Calculated properties

| crystal | symmetry | system | functional | remark | distance between La and its nearest neighbor As in the +1 charge state [Å] | off-centre displacement of the La atom at charge +1 [Å] |
|---|---|---|---|---|---|---|
| Ga7AlAs8 | F-43m | La on Al's site, an ordered alloy | HSE06 | this charge state isn't settled | 2.79 | 1.02 |